First-principles data

Crystal & Symmetry & Theory & Remark & Result \\
\hline
BaCaMgAu$_{2}$ & I$\bar{4}$m2, no. 119 & r2SCAN & metallic, and in good metals electrons carry most of the heat & electronic contribution to the thermal conductivity at 300 K (Wiedemann–Franz law) 20 W/m-K; K/μ 3.22; longitudinal sound velocity 2.92 km s⁻¹; transverse speed of sound 1.37 km s⁻¹; mean acoustic wave velocity 1.54 km s⁻¹; Debye temperature (Θ$_{D}$) 151 K; κ$_{min}$ 0.34 W/m-K \\
HfFe$_{3}$P$_{2}$ & C2/m, no. 12 & r2SCAN & - & resistivity–mean free path product along the worst axis 56.1 ×10⁻¹⁶ Ω m²; current spin polarization -30 % \\
V$_{2}$CSb & R$\bar{3}$m, no. 166 & r2SCAN & - & average partial charge on vanadium by Bader partitioning 1.25 e; average partial charge on carbon by Bader partitioning -1.87 e; average partial charge on antimony by Bader partitioning -0.63 e \\
Mn2IrO6 & Pnnm & r2SCAN+U & - & average partial charge on manganese by Bader partitioning 1.98 e; average partial charge on iridium by Bader partitioning 1.92 e; average partial charge on oxygen by Bader partitioning -0.98 e \\
Sr2AlIrO6 & Fm-3m & r2SCAN & - & volume 11.4 A^3/atom \\
Sr2Pd3Sn2 & C2/m & r2SCAN & - & unscreened plasma frequency 3.14 eV; v$_{F}$,rms 5.61 ×10⁵ m/s; ρ$_{0}$ × λ 31.3 ×10⁻¹⁶ Ω m²; minimum plasma frequency 0.97 eV; ħω_p (max) 4.75 eV; best-axis ρλ 14.3 ×10⁻¹⁶ Ω m² \\
Fe$_{3}$Rh$_{5}$ & Cmmm, no. 65 & r2SCAN & - & average partial charge on iron by Bader partitioning 0.73 e; average partial charge on rhodium by Bader partitioning -0.44 e \\
Cs$_{2}$BaCd$_{2}$O$_{4}$ & C2/m, no. 12 & r2SCAN & - & heat of formation -1.60 eV atom⁻¹ \\
BaPbSnCl6 & P42nm & r2SCAN+rVV10 & - & Ba-site V$_{zz}$ 5.98 ×10²¹ V/m²; EFG asymmetry parameter η at the Ba site 0.12; modulus of the barium nuclear quadrupole coupling e²Qq/h 34.1 MHz; frequency of the uppermost Ba NQR line 17.1 MHz; Pb-site V$_{zz}$ -5.88 ×10²¹ V/m²; EFG asymmetry parameter η at the Pb site 0.99 \\
LuPtSi & Pnma, no. 62 & r2SCAN & - & unscreened intraband plasma energy 4.28 eV; lowest of the three principal unscreened plasma energies 3.51 eV; lowest-energy plasmon 17.25 eV; α$_{s}$ (opaque sample) 48 %; light transmittance τ$_{v}$ of a 10 nm layer 33 %; hyperbolic bandwidth 0.00 eV \\
Ni$_{3}$Al$_{7}$ & Im$\bar{3}$m, no. 229 & r2SCAN & - & average partial charge on nickel by Bader partitioning -3.45 e; average partial charge on aluminum by Bader partitioning 1.48 e \\
AgGa & R$\bar{3}$m, no. 166 & r2SCAN & - & imaginary dielectric function ε$_{2}$ (interband only) at 0.5 eV 97; imaginary dielectric function ε$_{2}$ (interband only) at 0.75 eV 67; imaginary dielectric function ε$_{2}$ (interband only) at 1 eV 52; imaginary dielectric function ε$_{2}$ (interband only) at 1.25 eV 38; imaginary dielectric function ε$_{2}$ (interband only) at 1.5 eV 30; imaginary dielectric function ε$_{2}$ (interband only) at 2 eV 19 \\
C$_{4}$HN$_{7}$O$_{3}$ & P2$_{1}$/c, no. 14 & r2SCAN+rVV10 shifted to the HSE06 gap & - & refractive index n (λ → ∞) 1.89; electronic part of the relative permittivity (ε$_{el}$) 3.56; n(589 nm) 1.97; long-wavelength refractive-index anisotropy 0.489; birefringence at 589 nm 0.560; Abbe value 13 \\
Li$_{2}$Lu$_{3}$Ge$_{3}$ & Cmcm, no. 63 & r2SCAN & - & average QTAIM atomic volume of Li 3.3 Å^3; average QTAIM atomic volume of Lu 17.9 Å^3; average QTAIM atomic volume of Ge 32.1 Å^3 \\
AuCa4N2 & Cmcm & r2SCAN & - & unscreened plasma frequency 2.81 eV; v$_{F}$,rms 4.94 ×10⁵ m/s; ρ$_{0}$ × λ 32.2 ×10⁻¹⁶ Ω m²; minimum plasma frequency 1.06 eV; ħω_p (max) 4.31 eV; best-axis ρλ 14.5 ×10⁻¹⁶ Ω m² \\
MgPd3Au3 & P63/m & r2SCAN & - & resistivity–mean free path product along the worst axis 20.5 ×10⁻¹⁶ Ω m² \\
NbPtAl & P6$_{3}$/mmc, no. 194 & r2SCAN & - & unscreened plasma frequency 5.40 eV; v$_{F}$,rms 5.37 ×10⁵ m/s; ρ$_{0}$ × λ 9.51 ×10⁻¹⁶ Ω m²; minimum plasma frequency 4.03 eV; ħω_p (max) 7.41 eV; best-axis ρλ 5.52 ×10⁻¹⁶ Ω m² \\
ordered RhIn$_{0.2}$Ga$_{0.8}$ & P4/mmm, no. 123 & r2SCAN & - & C$_{11}$ 325 GPa; C$_{12}$ 120 GPa; C$_{13}$ 152 GPa; C$_{33}$ 283 GPa; C$_{44}$ 80.4 GPa; C$_{66}$ 79.5 GPa \\
Sc8Hf2Zr & C2/m & r2SCAN & - & DOS at E$_{F}$ with SOC 1.15 per eV per atom; E$_{coh}$ (SOC) 4.44 eV atom⁻¹ \\
Ti2Pt3Zn & C2/m & r2SCAN & - & magnetization M 0.00 Bohr magnetons per atom \\
Fe$_{3}$V$_{2}$W(PO$_{4}$)$_{6}$ & R3, no. 146 & r2SCAN+U & - & volume 12.3 A^3/atom \\
Rb$_{2}$MnP$_{2}$S$_{6}$ & P2$_{1}$/c, no. 14 & r2SCAN+rVV10 & - & DOS-weighted average of E − E$_{VBM}$ over occupied S 3p states -2.65 eV \\
YCoCuGe2 & I-4m2 & r2SCAN & - & μ_Co 1.49 Bohr magnetons; μ_Cu 0.07 Bohr magnetons \\
Co3AuN & Pm-3m & r2SCAN & - & volume 11.2 A^3/atom \\